Q: What does DD-r2SCANH give for ZrPtGe (F-43m) (-3% biaxial strain in the (001) plane)?
A: The theoretical band gap is 1.48 eV.

Q: What does LDA give for ScNbP<sub>2</sub> (R-3m) (on the lattice of ScZrP2)?
A: The electronic DOS in a window of about ±0.2 eV centered on the Fermi energy is 0.452 states/eV per atom and the average Fermi velocity is 4.249 10⁵ m/s.

Q: What does MACE-MPA-0 (machine-learned potential) give for NiPtAl<sub>2</sub> (I-4m2)?
A: The softest optical mode frequency at q = 0 (negative if unstable) is 126.3 1/cm.

Task: estimate the rev-vdW-DF2 result for ordered Ba<sub>0.8</sub>Ca<sub>0.2</sub>Te (I4/mmm) (+0.8% biaxial strain in the (110) plane).
Answer: volume 42.0 Å3/atom

Q: What does HSE06 give for TiIrSi (P-62m)?
A: The theoretical band gap is 0.00 eV.

Task: estimate the r²SCAN result for Ag2Al2STe3 (C2).
Answer: electron band mass 0.17 m₀

Task: estimate the HSE06 result for In<sub>3</sub>GaAlAs<sub>5</sub> (R3m) (remark: doubtful: it includes the strain energy of another functional's geometry).
Answer: formation energy -0.41 eV atom⁻¹

Task: estimate the PET-OMAD-S (machine-learned potential) result for RbScO<sub>2</sub> (P4/nmm).
Answer: incompressibility 61 GPa

Task: estimate the SevenNet-l3i5 (machine-learned potential) result for Ta<sub>3</sub>Nb<sub>2</sub>Rh (P4/mmm).
Answer: elastic constant C<sub>44</sub> 38.82 GPa, Poisson's ratio ν<sub>H</sub> in the Hill approximation 0.414, polycrystalline longitudinal sound velocity 4.467 km s⁻¹, polycrystalline shear wave velocity 1.711 km s⁻¹ and Debye temperature derived from elastic moduli 222.1 K

Task: estimate the r2SCAN+rVV10 result for barium manganate(V) (Ba<sub>3</sub>Mn<sub>2</sub>O<sub>8</sub>) (R-3m).
Answer: theoretical band gap 1.69 eV

Q: What does LDA give for GaAlAsSb (P3m1)?
A: The softest optical mode frequency at q = 0 (negative if unstable) is 50.29 1/cm.

Q: What does PET-MAD-S 1.6 (machine-learned potential) give for CuSnSbTe (R3m)?
A: The elastic constant C<sub>44</sub> is 13.77 GPa, the Poisson's ratio ν<sub>H</sub> in the Hill approximation is 0.327, the polycrystalline longitudinal sound velocity is 3.452 km s⁻¹, the polycrystalline shear wave velocity is 1.751 km s⁻¹ and the Debye temperature derived from elastic moduli is 187.6 K.

Task: estimate the LAK result for Zr<sub>2</sub>AlB<sub>6</sub> (R-3m).
Answer: volume 9.9 Å3/atom

Q: What does PBEsol give for VRu<sub>2</sub> (Immm) (-0.8% biaxial strain in the (100) plane) (remark: without LO-TO splitting)?
A: The highest-frequency Γ mode without LO–TO splitting is 242 1/cm.

Task: estimate the PBEsol result for Au₂MgSiTe₄ (I-4).
Answer: formation energy -0.17 eV atom⁻¹

Q: What does SevenNet-0+D3(BJ) (machine-learned potential) give for scandium niobate (ScNbO<sub>4</sub>) (F-43m)?
A: The formation energy is -2.79 eV atom⁻¹.